DFT results

[GGA-PBEsol] BaCo2P2 (I4/mmm) (remark: the magnetic order is undecided): largest atomic moment = 0.23 μB, magnetisation = 0.07 T, size of the spin polarisation at Fermi level = 27 %, lead of parallel spins over the best other order = 0.0 meV per magnetic atom
[r²SCAN+rVV10] Fe3Pt2Al (Cmmm): largest atomic moment = 3.04 μB, magnetisation = 1.33 T, size of the spin polarisation at Fermi level = 29 %, lead of parallel spins over the best other order = 62 meV per magnetic atom
[r2SCAN meta-GGA] CoIrB2 (Pmc21) (remark: the magnetic order is undecided): largest atomic moment = 0.24 μB, magnetisation = 0.00 T, size of the spin polarisation at Fermi level = 0.0 %, lead of parallel spins over the best other order = 0.0 meV per magnetic atom
[r2SCAN meta-GGA] AcNi2 (I41/amd) (remark: the magnetic order is undecided): largest atomic moment = 0.13 μB, magnetisation = 0.04 T, size of the spin polarisation at Fermi level = 17 %, lead of parallel spins over the best other order = 0.0 meV per magnetic atom
[r2SCAN meta-GGA] Mn2RuRh (Fm-3m): largest atomic moment = 3.63 μB, magnetisation = 0.00 T, size of the spin polarisation at Fermi level = 0.0 %, lead of parallel spins over the best other order = -13 meV per magnetic atom
[r2SCAN meta-GGA] CoB2N2 (P3m1) (remark: the magnetic order is undecided): largest atomic moment = 2.04 μB, magnetisation = 0.62 T, size of the spin polarisation at Fermi level = 48 %, lead of parallel spins over the best other order = 0.0 meV per magnetic atom
[GGA-PBEsol] Li2Cu2CoO5 (C2/m): largest atomic moment = 0.55 μB, magnetisation = 0.00 T, size of the spin polarisation at Fermi level = 0.0 %, lead of parallel spins over the best other order = -5 meV per magnetic atom
[r2SCAN meta-GGA] Nb3Co2Rh4B6 (P1) (remark: the magnetic order is undecided): largest atomic moment = 0.22 μB, magnetisation = 0.01 T, size of the spin polarisation at Fermi level = 9 %, lead of parallel spins over the best other order = 1 meV per magnetic atom